{"formula": "CsSb(PO₄)₂", "sg": "P3̄, trigonal", "case": "holes", "xc": "HSE06+SOC", "Seebeck coefficient at 600 K (doping 1e+18 per cm³) [μV/K]": 811, "Seebeck coefficient at 600 K (doping 1e+19 per cm³) [μV/K]": 613, "Seebeck coefficient at 600 K (doping 1e+20 per cm³) [μV/K]": 414, "Seebeck coefficient at 600 K (doping 1e+21 per cm³) [μV/K]": 218}
{"formula": "YWN3", "sg": "Cmcm", "xc": "DFT-r2SCAN", "vibrational free energy (50 K) [meV/atom]": 73, "vibrational free energy (100 K) [meV/atom]": 71, "vibrational free energy (200 K) [meV/atom]": 62, "vibrational free energy (298 K) [meV/atom]": 46, "vibrational free energy (600 K) [meV/atom]": -39, "vibrational free energy (1000 K) [meV/atom]": -206}
{"formula": "ZnNiCoF6", "sg": "P-31c", "xc": "r2SCAN+U", "rms displacement at 298 K (Zn, c) [Å]": 0.098, "rms displacement at 298 K (Zn, perpendicular to c) [Å]": 0.077, "rms displacement at 298 K (Ni, c) [Å]": 0.073, "rms displacement at 298 K (Ni, perpendicular to c) [Å]": 0.074, "rms displacement at 298 K (Co, c) [Å]": 0.096, "rms displacement at 298 K (Co, perpendicular to c) [Å]": 0.074}
{"formula": "Hf₂NbC₃", "sg": "P3̄m1, trigonal", "xc": "DFT-r2SCAN", "plasma energy [eV]": 4.8, "root mean square Fermi speed [×10⁶ m/s]": 0.65, "coupling weighted logarithmic mean phonon energy [meV]": 30, "coupling weighted root mean square phonon energy [meV]": 45, "lambda times mean square phonon energy [meV²]": 1100, "phonon energy below which half of lambda lies [meV]": 24}
{"formula": "GaAl₃As₄", "sg": "P4̄3m, cubic", "case": "300 K", "xc": "DFT-r2SCAN", "lattice thermal conductivity [W/(m K)]": 48, "isotopically pure lattice thermal conductivity [W/(m K)]": 49, "lattice thermal conductivity in 100 nm grains [W/(m K)]": 16, "lattice thermal diffusivity [mm²/s]": 30, "isochoric heat capacity [MJ/(m³ K)]": 1.62, "heat capacity weighted anharmonic linewidth percent of frequency": 0.31}
{"formula": "2H-zinc sulfide", "case": "300 K", "xc": "DFT-r2SCAN", "frequency below which heat is carried (50%) [cm-1]": 52, "frequency below which heat is carried (90%) [cm-1]": 104}
{"formula": "CaRh₂B₂", "sg": "Fddd, orthorhombic", "xc": "DFT-r2SCAN", "rms displacement along one axis at 298 K (Ca) [Å]": 0.098, "rms displacement along one axis at 298 K (Rh) [Å]": 0.065, "rms displacement along one axis at 298 K (B) [Å]": 0.085}
{"formula": "TbCo₂Si₂", "sg": "I4/mmm, tetragonal", "xc": "DFT-r2SCAN", "resistivity at 300 K (a) [μΩ cm]": 18, "resistivity at 300 K (c) [μΩ cm]": 8.5}
{"formula": "MgCd₃Te₄", "sg": "I4̄2m, tetragonal", "case": "holes", "xc": "r2SCAN+SOC", "Seebeck coefficient at 900 K (doping 1e+18 per cm³) [μV/K]": 646, "Seebeck coefficient at 900 K (doping 1e+19 per cm³) [μV/K]": 448, "Seebeck coefficient at 900 K (doping 1e+20 per cm³) [μV/K]": 256, "Seebeck coefficient at 900 K (doping 1e+21 per cm³) [μV/K]": 103}
{"formula": "luzonite-type InGa₃As₄", "xc": "r2SCAN+rVV10", "mean linear thermal expansion (1000 K) [ppm/K]": 6.7, "mean linear thermal expansion (1300 K) [ppm/K]": 6.8}
{"formula": "BaCa₂Y₆O₁₂", "sg": "P6̄, hexagonal", "case": "electrons", "xc": "r2SCAN+SOC", "Seebeck coefficient at 900 K (doping 1e+18 per cm³) [μV/K]": -648, "Seebeck coefficient at 900 K (doping 1e+19 per cm³) [μV/K]": -450, "Seebeck coefficient at 900 K (doping 1e+20 per cm³) [μV/K]": -251, "Seebeck coefficient at 900 K (doping 1e+21 per cm³) [μV/K]": -41}
{"formula": "cesium guanidinate", "sg": "Pnma, orthorhombic", "xc": "DFT-HSE06", "electronic permittivity": 2.95, "refractive index": 1.72, "birefringence": 0.107, "reflectance below the gap": 0.070, "electronic polarisability [Å³ per formula unit]": 9.21}